| compound | symmetry | case | method | remark | ionization potential [eV] |
|---|---|---|---|---|---|
| AlInSb$_2$(11$\bar{2}$0) | R3m | 6.7 Å thick layer | GGA-PBEsol | - | 4.79 |
| AlIn$_4$P$_4$Sb(010) | Cm | 4.2 Å thick layer | GGA-PBE | - | 5.36 |
| Bi$_4$SrBaO$_8$ | - | two-dimensional crystal | GGA-PBE | doubtful | 4.88 |
| trigonal lithium niobate(11$\bar{2}$0) | - | 5.2 Å thick layer | GGA-PBEsol | - | 6.79 |